Simulation summary

formula; symmetry; case; theory; calculated smallest direct gap [eV]
HgZn5Te6; Cm; -2% biaxial strain in the (100) plane; HSE06@PBE; 1.684